DFT results

| formula | system | method | remark | segregation energy from the film's middle (negative if favorable) [eV per Y] |
|---|---|---|---|---|
| free-standing (-111) slab of monoclinic (P21/c) ZrO2 with 6 cation layers | bare, doped with 1 Y for Zr and 1 interstitial H per 44 Å² cell, dopants in the outermost cation layer | LDA on r²SCAN+rVV10 geometries | the same calculation in r2SCAN+rVV10 missed its lab check | -1.448 |
| free-standing (-111) slab of monoclinic (P21/c) HfO2 with 6 cation layers | with 2 H2O taken up on each face, doped with 2 Y for Hf and 1 O vacancy per 44 Å² cell, dopants in the second cation layer | one-shot HSE06 on r²SCAN+rVV10 orbitals and geometries | the same calculation in r2SCAN+rVV10 missed its lab check | -0.196 |